DFT results

| crystal | system | method | remark | result |
|---|---|---|---|---|
| α-cristobalite SiO2(101) surface with 4.9 single silanol groups per nm² | surface O atom (bonded to H, and to C of the adsorbate; accepting an H bond from O, donating an H bond to O; 0.8 Å above the adsorbate-free surface's top heavy atom) beside reacted C2F4 (turned into C2HF4O (with OH from the slab, on Si)), coverage 0.61 per nm² | PBEsol ΔSCF on r2SCAN+rVV10 geometries | its lab check passed, but had no case like this; other products may be lower | O 1s XPS binding energy referred to the vacuum level of the surface before adsorption and calibrated to a single measured peak 539.29 eV; XPS chemical shift of O 1s from the substrate component 1.35 eV |
| hydroxylated monoclinic HfO2(-111), with 2.3 terminal OH and 2.3 bridging OH per nm² | surface O atom (bonded to Hf, and to Hf of the adsorbate; accepting an H bond from O; level with the adsorbate-free surface's top heavy atom) beside the adsorbed product of the step O-H* + HfCp2Me2 → O-Hf(C5H5)2Me* + CH4, coverage 0.76 per nm² | HSE06 ΔSCF on r2SCAN+rVV10 geometries | its lab check passed, but had no case like this; the product may have lower forms | O 1s XPS binding energy referred to the vacuum level of the surface before adsorption and calibrated to a single measured peak 534.53 eV; XPS chemical shift of O 1s from the substrate component -0.67 eV |
| a-Al2O3 (7.2 OH/nm²) | surface O atom (bonded to H and Al; level with the surface's top heavy atom; one of 2 alike) | r2SCAN ΔSCF on r2SCAN+rVV10 geometries | one small patch, and a learned potential made the glass; the surface is metastable, as it has a lower form | O 1s BE (vs. E_vac, one-point calibration to experiment) 536.31 eV; XPS chemical shift of O 1s from the substrate component 0.28 eV; initial-state term of ΔEB(O 1s) relative to the substrate line -0.87 eV; final-state (screening) contribution to the O 1s binding energy shift from the substrate line 1.15 eV |